{"compound": "rooseveltite (bismuth orthoarsenate)", "system": "at 300 K", "method": "r²SCAN", "median free path (heat carriers) [nm]": 6.1, "median speed (heat carriers) [km/s]": 1.8, "median lifetime (heat carriers) [ps]": 3.3}